{"formula": "PtNi3Si4", "sg": "Pm, No. 6", "xc": "WC", "computed bandgap energy [eV]": 0.00}
{"formula": "MnNa2O3", "sg": "C2/m, No. 12", "xc": "HSEsol", "remark": "not the ground state", "computed bandgap energy [eV]": 3.26}
{"formula": "ZnSn2GeO4", "sg": "Cm", "case": "at 2 GPa", "xc": "SCAN", "computed bandgap energy [eV]": 1.29}
{"formula": "bismuth monoselenide (BiSe)", "sg": "P2_1/c, No. 14", "xc": "DFT-LDA", "computed bandgap energy [eV]": 0.00}
{"formula": "CuAg3Co2", "sg": "P2/m, No. 10", "case": "P = 3 GPa", "xc": "DFT (PBEsol)", "computed bandgap energy [eV]": 0.00}
{"formula": "Pb2HfSnO6", "sg": "P4/mmm", "xc": "PBE0@PBE", "computed bandgap energy [eV]": 4.32}
{"formula": "ZrGe3O8", "sg": "C222, No. 21", "case": "cell parameters taken from ZrTi3O8", "xc": "HSEsol", "computed bandgap energy [eV]": 3.49}
{"formula": "Ni4Lu3YSb4", "sg": "P-43m, No. 215", "case": "P = 9 GPa", "xc": "rev-vdW-DF2", "computed bandgap energy [eV]": 0.23}